DFT results

[DFT (r2SCAN)] AgYS2 (C2/m): cell volume per atom = 23 Å^3/atom
[PET-OMat-S (machine-learned potential)] Al4CuTi (I4/mmm), silver atom occupying a copper lattice site, 1 in 4: ΔE_sub = 0.5 eV
[MS0] AlB2-type ZrB2: average DOS within approximately ±0.4 eV of the Fermi level = 0.102 states/eV per atom
[DFT (r2SCAN)] MnRb3H5 (I4/mcm), chromium atom occupying a manganese lattice site, 1 in 4 (remark: not the ground state): total magnetization of the cell = 19 μ_B, largest local spin magnetic moment μ_spin = 3.679 μ_B
[r2SCAN+SOC] Sn2Rh6Ti3Ge (Immm): ΔE_f = -0.8 eV atom⁻¹
[PBEsol+DMFT] K4PdAs2 (R-3m), (0001) surface, 9.2 Å film: largest local d moment surviving at long times in the paramagnet = 0.082 μ_B, largest instantaneous d-shell magnetic moment = 0.704 μ_B, quasiparticle mass enhancement = 1.031
[DFT (PBEsol)] InMgCa3 (Cmcm) (remark: without LO-TO splitting): highest Γ-point phonon frequency = 208 cm⁻¹
[hybrid DFT (HSE06)] (10-10)-oriented Al3TiZr2 surface (P63/mmc), 14.0 Å film (remark: doubtful: it includes the strain energy of another functional's geometry): surface energy per unit area = 1.8 J/m²
[DFT (PBEsol)] Ag3SiTe4 (I-42m), (100) surface, 9.2 Å film (remark: doubtful): average DOS within approximately ±0.2 eV of the Fermi level = 0.249 states/eV per atom
[WC] TaMo2 (P4/mmm), (110) surface, 6.7 Å film (remark: doubtful: it includes the strain energy of another functional's geometry): surface energy per unit area = 3.3 J/m²
[DFT (r2SCAN)] BiGaO4 (Cmmm), chlorine atom occupying an oxygen lattice site (next to 1 Bi and 2 Ga), 1 in 16: computed max. energy gap near E_F = 1.899 eV, computed energy separation between the highest filled and lowest empty states = 0.000 eV
[hybrid DFT (HSE06)] YMg3Ca2 (P4/mmm), cadmium atom occupying a magnesium lattice site (14-fold site), 1 in 12: ΔE_sub = -0.6 eV
[hybrid DFT (HSE06)] Nb3Au2, (110) film, about 10 Å thick, with Ta for the outermost Nb: average DOS within approximately ±0.2 eV of the Fermi level = 0.507 states/eV per atom
[hybrid DFT (HSE06)] MoTa (P4/nmm), neutral vacancy on the molybdenum sublattice (14-fold site), 32-atom cell, Ta-rich (remark: doubtful: it includes the strain energy of another functional's geometry): defect formation enthalpy ΔH_f = 4.1 eV
[r2SCAN+D3(BJ)-ATM+SOC] (11-20)-oriented AlTa2C surface (R3m), 7.7 Å film (remark: doubtful: it includes the strain energy of another functional's geometry): surface energy per unit area = 3.2 J/m²
[DFT (r2SCAN)] CaAl2O4 (P21/m), Sn substituting for Ca, 1 in 4: computed max. energy gap near E_F = 3.494 eV, computed energy separation between the highest filled and lowest empty states = 3.494 eV